Within rev-vdW-DF2, SnGeSb4Te4S4 [Cm] is found to have an enthalpy of formation of -0.23 eV/atom.

The (110) surface of BN (boron nitride) [F-43m] (slab thickness = 16.6 Å) was studied in r²SCAN, where its conduction band minimum below the vacuum level equals 3.83 eV. Experimentally, BN (cubic, F-43m) has an electron affinity of -0.3 eV.